## Zn2Cd2TeSe3 in C2, monoclinic
G0W0@r²SCAN (with r²SCAN's spin-orbit coupling added) results
theoretical lowest direct G₀W₀ quasiparticle gap including SOC: 1.84 eV
theoretical energy of the minimum direct gap above E_g in G₀W₀ with SO coupling: 0.00 eV

## CrPb3O6 in Cmc21, orthorhombic
DFT-r2SCAN results
K_0: 46 GPa